1. hexagonal La₃MnGaS₇ (lanthanum manganese gallium sulfide) [P6₃]: r2SCAN meta-GGA normalized first moment of the occupied Ga 4s projected density of states about the VBM -7.92 eV, n(Ga 4p) per atom summed over filled states 1.7, n(S 3p) per atom summed over filled states 4.8, normalized first moment of the occupied S 3p projected density of states about the VBM -2.43 eV
2. tetragonal Li₂Ti₂CoIrGe₂ [P-4m2]: r2SCAN meta-GGA E above hull 7 meV/atom, cohesion energy 4.67 eV per atom, crystallographic density Dx 8.10 g/cm^3, ΔEf with SOC -0.646 eV per atom
3. monoclinic PdBr₂ (palladium bromide) [C2/c]: r²SCAN+rVV10 modulus of rigidity 7.1 GPa, Young modulus 18.6 GPa, Poisson coefficient 0.31, crystallographic density Dx 5.50 g/cm^3, modulus of hydrostatic compression 15.5 GPa, universal elastic anisotropy (AU) 2.3; vs measured: PdBr2 (monoclinic, P21/c): density = 5.173 g/cm³ (289 K)
4. tetragonal BaMgSn₃ intermetallic [I-4m2]: r2SCAN meta-GGA bulk elastic modulus 38 GPa
5. orthorhombic RbBi(SCN)₄ [P2₁2₁2]: r2SCAN meta-GGA modulus of rigidity 8.5 GPa, Young modulus 20.7 GPa, Poisson coefficient 0.22, crystallographic density Dx 3.02 g/cm^3, modulus of hydrostatic compression 11.6 GPa, universal elastic anisotropy (AU) 0.91
6. cubic MgCo₂Ge (magnesium cobalt germanide) [Fm-3m]: r2SCAN meta-GGA DOS(EF) 0.21 per eV per atom
7. tetragonal Pd₅HgAs (palladium mercury arsenide) [P4/mmm]: r2SCAN meta-GGA avg. Bader vol. (Pd) 16.5 Å^3, avg. Bader vol. (Hg) 17.8 Å^3, avg. Bader vol. (As) 13.9 Å^3
8. tetragonal Rh₅CuIn₄ intermetallic [P4/mmm]: r2SCAN meta-GGA interband contribution to ε2 at 0.5 eV 45, interband contribution to ε2 at 0.75 eV 45, interband contribution to ε2 at 1 eV 31, interband contribution to ε2 at 1.25 eV 26, interband contribution to ε2 at 1.5 eV 21, interband contribution to ε2 at 2 eV 17